a single Co adatom on Al(111) with Sn in a quarter of its top layer by PBEsol (remark: not checked against measurements; the adatom is metastable, as it's lower once it enters or rearranges the surface; it may sink or react before it hops; functionals disagree on its spin; the added element's arrangement is assumed) -> lowest hopping diffusion barrier 0.723 eV, Ea (exchange mechanism, adatom with surface atom) 0.309 eV
Zr adatom on Rh(100) by r2SCAN+rVV10 (remark: this method missed its lab check on barriers; the program warned about an electronic state) -> lowest hopping diffusion barrier 0.774 eV
isolated W adatom on Pt(111) under 1.5% biaxial tensile strain by r2SCAN+rVV10 (remark: not checked against measurements; the slab's magnetism may be an artefact) -> lowest hopping diffusion barrier 0.553 eV, Ea (exchange mechanism, adatom with surface atom) 0.713 eV
a single Nb adatom on Mg(0001) by RPBE (remark: the same calculation in r2SCAN+rVV10 missed its lab check on barriers) -> lowest hopping diffusion barrier 0.044 eV
Zn adatom on Hf(0001) by r2SCAN+rVV10 (remark: this method missed its lab check on barriers; the slab's magnetism may be an artefact) -> lowest hopping diffusion barrier 0.230 eV
a single Pt adatom on monolayer 1T-ZrS2 by rev-vdW-DF2 (remark: the same calculation in r2SCAN+rVV10 missed its lab check on barriers) -> lowest hopping diffusion barrier 0.623 eV
S/β-Si₃N₄(0001) (single adatom, clean surface) by r2SCAN+rVV10 (remark: this method missed its lab check on barriers; the adatom is metastable, as it's lower once it enters or rearranges the surface; it may sink or react before it hops; the surface is metastable, as it has a lower form) -> lowest hopping diffusion barrier 1.436 eV
Ni adatom on Ag(100) by PBEsol (remark: the same calculation in r2SCAN+rVV10 missed its lab check on barriers) -> lowest hopping diffusion barrier 0.965 eV, Ea (exchange mechanism, adatom with surface atom) 0.462 eV
Ru/Cu(2 ML)/W(110) (single adatom, pseudomorphic film) by r2SCAN+rVV10 (remark: not checked against measurements; the search for paths was incomplete; a lower route may have been missed; a lower site may have been missed; the adatom is metastable, as it's lower once it enters or rearranges the surface; it may sink or react before it hops; a saddle lies slightly off the traced path; the adatom is partly embedded, or the surface buckles under it; probably depends on the cell's size; functionals disagree on its spin; the added element's arrangement is assumed) -> lowest hopping diffusion barrier 0.370 eV
Nb adatom on Ta(100) by RPBE (remark: the same calculation in r2SCAN+rVV10 missed its lab check on barriers) -> lowest hopping diffusion barrier 0.827 eV
V adatom on Cu(100) by RPBE (remark: the same calculation in r2SCAN+rVV10 missed its lab check on barriers) -> lowest hopping diffusion barrier 0.452 eV, Ea (exchange mechanism, adatom with surface atom) 0.714 eV
Ti adatom on Zn(0001) by RPBE (remark: the same calculation in r2SCAN+rVV10 missed its lab check on barriers; functionals disagree on its spin) -> lowest hopping diffusion barrier 0.612 eV
a single O adatom on monolayer 1T-PtSe2 by PBEsol (remark: the same calculation in r2SCAN+rVV10 missed its lab check on barriers) -> lowest hopping diffusion barrier 1.170 eV
Ag adatom on Zr(0001) by PBEsol (remark: the same calculation in r2SCAN+rVV10 missed its lab check on barriers) -> lowest hopping diffusion barrier 0.051 eV
isolated W adatom on Ir(111) under 3% biaxial tensile strain by r2SCAN+rVV10 (remark: not checked against measurements; the program warned about an electronic state) -> lowest hopping diffusion barrier 0.699 eV
a single Bi adatom on bare MgO(100) by rev-vdW-DF2 (remark: the same calculation in r2SCAN+rVV10 missed its lab check on barriers; the search for paths was incomplete; a saddle lies slightly off the traced path; the saddle is unconfirmed; assumes that the spin changes freely along the path) -> lowest hopping diffusion barrier 0.225 eV